Simulation summary

crystal  case  theory  remark  IR intensity per cell with the field normal to the surface [km/mol]
α-cristobalite SiO₂(101) slab bearing 4.9 single silanols (≡Si-OH) per square nanometer of surface  band of the rock of CH3 bonded to N (mixed with the antisymmetric N-C stretch of CH3 bonded to N; the 2nd highest in wavenumber of 3 such; 8 modes per cell) at the reacting site after the step O-H* + Mo(NMe2)4 → O-Mo(NMe2)3* + HNMe2, 1.6 nm² cell  rev-vdW-DF2  not checked against measurements; the product may have lower forms  120